First-principles data

1. thermal ALD of MoSi2 on Si-terminated tetragonal MoSi2(112) from MoF6, then Si2Cl6, then H2, doses: 10 Pa for 2 s then 100 Pa for 10 s then 100 Pa for 10 s, with 5 s purges: a mean-field microkinetic model on optB88-vdW//rev-vdW-DF2 (worse than guessing on published processes) (remark: this model missed its lab check; saturation is unsure, as dense layers rebuild the surface; no growth of MoSi2; that may be false, as this functional puts deposition too far uphill) net Mo growth per cycle (400 °C) 0.00 atoms/nm², net Si growth per cycle (400 °C) 0.00 atoms/nm²
2. Mo(CH2CHCH2)4 + NH3 + H2 thermal ALD of Mo on an Mo(110) substrate, reactants dosed in the order listed, doses: 10 Pa for 2 s then 100 Pa for 10 s then 100 Pa for 10 s, with 5 s purges: a mean-field microkinetic model on r2SCAN+rVV10//rev-vdW-DF2 (worse than guessing on published processes) (remark: this model missed its lab check; the precursor already loosens a ligand as it lands; the model has no sink for the precursor's carbon, so any that stays limits growth; no growth of Mo, with solid MoC favoured; that may be false, as this functional puts deposition too far uphill; not yet steady) net Mo growth per cycle (100 °C) 0.011 atoms/nm², net Mo growth per cycle (300 °C) 0.00 atoms/nm²
3. thermal ALD of Mo3Si on Si-terminated Mo3Si(110) from MoH2Cp2, then SiH3CH3, doses: 10 Pa for 2 s then 100 Pa for 10 s, with 5 s purges: a mean-field microkinetic model on optB88-vdW//rev-vdW-DF2 (worse than guessing on published processes) (remark: this model missed its lab check; growth from the precursor alone may be false; the model has no sink for the precursor's carbon, so any that stays limits growth; no growth of Mo3Si, with solid C favoured; that may be false, as this functional puts deposition too far uphill) net Mo growth per cycle (100 °C) 0.00 atoms/nm², net Si growth per cycle (100 °C) 0.00 atoms/nm²